TiAl (P4/mmm), P migration by the interstitial mechanism, in the fastest direction, along [001], under 1 bar each of PH3 and H2, as if the solution stayed dilute and no compound formed
functional: r²SCAN+rVV10 + harmonic transition-state theory on rescaled r²SCAN geometries and vibrations
remark: not checked against measurements; run without spin, though r2SCAN would give the crystal moments
log10 P (permeability in atoms/m/s, T = 100 °C): -9.5
log10 P (permeability in atoms/m/s, T = 400 °C): 5.3
log10 P (permeability in atoms/m/s, T = 800 °C): 12.2

gas-phase dissociative electron attachment e⁻ + GeCl3(NHtBu) → GeCl2(NHtBu)⁻ + Cl
functional: ωB97M-V//ωB97X-D3(BJ)
remark: not checked against measurements
thermochemical threshold at 0 K: 0.72 eV

gas-phase AlH(CH3)2 + CH3 → AlH(CH2)(CH3) + CH4 abstraction transition state, on the doublet surface
functional: ωB97X-D3(BJ)
breaking C–H bond length: 1.30 Å
order of the breaking carbon-hydrogen bond from Mayer analysis: 0.56
C-H distance (forming bond): 1.42 Å
C–H Mayer bond order (forming bond): 0.47

OH-covered a-InGaZnO4 with 6.9 OH nm⁻², reaction O-H* + O-HfCl3* → (O)2HfCl2* + HCl (later ligand exchange; following O-H* + HfCl4 → O-HfCl3* + HCl; the grafted Hf is bonded to one O and one OH of the surface), 1.16 nm² surface cell
functional: r²SCAN+rVV10
remark: this method missed its lab check on barriers; a higher saddle may lie on the way; no saddle was found; one patch of a glass that a learned potential made
energy barrier: 1.57 eV

CHNH2* dissociation to CHNH* + H* at the (110) surface of molybdenum
functional: harmonic transition-state theory on optB88-vdW//rev-vdW-DF2
remark: the same calculation in rev-vdW-DF2 missed its lab check on barriers
log10 k_fwd (s⁻¹) at 200 °C: 6.8
log10 k_fwd (s⁻¹) at 300 °C: 8.0
log10 k_fwd (s⁻¹) at 400 °C: 8.8
log10(k_rev/s⁻¹) at 300 °C, per site at unit coverages: -3.1

the reaction SiH4* → SiH3* + H* on Ni/Si-terminated NiSi(111) precovered with 1.3 (Cp) per nm², 1.54 nm² cell
functional: optB88-vdW//rev-vdW-DF2
remark: the same calculation in rev-vdW-DF2 missed its lab check on clean surfaces' barriers; an adsorbed state may be short-lived; the barrier may be too low, as DFT didn't follow the whole path
E_a from the adsorbed reactant: 0.25 eV

amorphous Al2O3 film surface with an areal OH density of 7.2/nm², reaction O-H* + Si(nPr)Cl3 → O-Si(nPr)Cl2* + HCl (Si(nPr)Cl3 = trichloro(propyl)silane), lateral cell area 1.11 nm², under 10 Pa of gas
functional: transition-state theory on ωB97M-V//r²SCAN+rVV10
remark: r2SCAN+rVV10 missed its lab check on sticking probabilities; includes a surface proton's move; one patch of a glass that a learned potential made; other bonds change too; the slab has a lower form
Arrhenius activation energy of the surface reaction starting from the adsorbed state at 250 °C: 0.20 eV
log10(k/s⁻¹) from the adsorbed state at 250 °C: 10.6

gaseous Sn(NEtMe)2⁺, doublet, cation of: bis(ethylmethylamido)tin
functional: ωB97X-D3(BJ)
zero-point vibrational energy: 5.997 eV